{"formula": "Hf2PdSb3", "sg": "P-4m2, No. 115", "xc": "r²SCAN", "width of hyperbolic range [eV]": 0.02, "mean interband ε2 from 800 to 2500 nm": 27}
{"formula": "Mn7F16", "sg": "R-3, No. 148", "xc": "r²SCAN+U shifted to the HSE06 gap", "calculated onset above band gap [eV]": 0.00, "onset of direct absorption at 10 per μm [eV]": 1.95, "efficiency of an ideal solar cell 0.5 μm thick by direct absorption [%]": 24.1}
{"formula": "Sc2PtGe", "sg": "P2_1/m, No. 11", "xc": "r²SCAN", "absorption of a small sphere in water (400 to 700 nm) [μm²/μm³]": 18, "absorption of a small sphere in water (700 to 1350 nm) [μm²/μm³]": 4.3}
{"formula": "Pa2CrCo3P4", "sg": "P-4m2", "xc": "r²SCAN", "nearest neighbours (Co–P) [Å]": 2.21, "nearest neighbours (Cr–P) [Å]": 2.31, "nearest neighbours (Pa–Cr) [Å]": 2.95}
{"formula": "MgIrZn2", "sg": "I4/mmm", "xc": "r²SCAN", "states at Fermi level with spin-orbit coupling [per eV per atom]": 0.35, "cohesive energy with spin-orbit coupling [eV/atom]": 3.08}
{"formula": "Ca2Y3Si3O13", "sg": "P6_3/m, No. 176", "xc": "r²SCAN", "electrons per atom (filled shells, Y 4d)": 1.1, "band centre from the valence band top (filled shells, Y 4d) [eV]": -2.70, "electrons per atom (filled shells, Si 3p)": 0.9, "band centre from the valence band top (filled shells, Si 3p) [eV]": -3.68, "electrons per atom (filled shells, O 2p)": 5.1, "band centre from the valence band top (filled shells, O 2p) [eV]": -2.12}
{"formula": "CaScIn", "sg": "P63/mmc", "xc": "r²SCAN", "states at the Fermi level per eV per atom of its element (Ca 3d)": 0.13, "states at the Fermi level per eV per atom of its element (Sc 3d)": 0.23, "states at the Fermi level per eV per atom of its element (In 5s)": 0.002, "states at the Fermi level per eV per atom of its element (In 5p)": 0.058}
{"formula": "Cu4MgGa2Al2O4(AsO4)4", "sg": "P1, No. 1", "xc": "r²SCAN+U", "nearest neighbours (As–O) [Å]": 1.67, "nearest neighbours (Al–O) [Å]": 1.73, "nearest neighbours (Ga–O) [Å]": 1.79, "nearest neighbours (Cu–O) [Å]": 1.91, "nearest neighbours (Mg–O) [Å]": 2.01}
{"formula": "SrMn2As2", "sg": "I4/mmm, No. 139", "xc": "r²SCAN", "magnetic moment [μB/atom]": 0.0}
{"formula": "As2Te", "sg": "P-3m1", "xc": "r²SCAN+rVV10", "states at the Fermi level [per eV per atom]": 0.055}
{"formula": "SrPdSn", "sg": "Pnma, No. 62", "xc": "r²SCAN", "absorption of a small sphere in water (400 to 700 nm) [μm²/μm³]": 23, "absorption of a small sphere in water (700 to 1350 nm) [μm²/μm³]": 7.2}
{"formula": "Ca2GaSn4", "sg": "I4/mmm, No. 139", "xc": "r²SCAN", "interband ε2 (3 eV)": 6.0, "interband ε2 (5 eV)": 5.4}